Rh4As4Se3S (R3, #146) by LDA (remark: doubtful: it includes the strain energy of another functional's geometry) => mixing energy relative to RhAsS and RhAsSe in the P213 structure 9.125 meV atom⁻¹